DFT results

When an Ag substitutional on Rh (AgRh) (site 1 of 3) in La₂Rh₄Ge₃Si (P4̄m2) (substitution level 1/16) is calculated with r²SCAN, the lattice constant a is 4.281 Å, the lattice constant c is 10.10 Å, the mean distance from the doped site to its 4 nearest neighbours is 2.612 Å and the change in volume per atom is 0.799 %.
When a film, in (101̄0) orientation, of MgCd₂S₃ (≈10-Å-thick layer, film plane {211} in the underlying cubic frame) is calculated with PBEsol, the lattice constant a is 3.775 Å, the lattice constant b is 9.241 Å, the mean distance to the nearest neighbour is 2.488 Å and the height between the outermost atoms is 8.503 Å.